Calculated properties

| Compound | Symmetry | System | Method | Computed band gap [eV] | measured |
|---|---|---|---|---|---|
| SnO2 | P-3m1 | sheet, layer count 2 | HSE06@PBE | 3.77 | bulk SnO2 (phase not stated): band gap 3.6 eV (bulk, approximate) |